Computed values

Task: estimate the EAM (force field) result for TiTaW$_{2}$ (space group #99) (remark: without LO-TO splitting).
Answer: highest zone-center phonon 260 cm-1

Task: estimate the PET-OMAD-S (machine-learned potential) result for Ga$_{2}$PBi (space group #122) (remark: without LO-TO splitting).
Answer: highest zone-center phonon 339 cm-1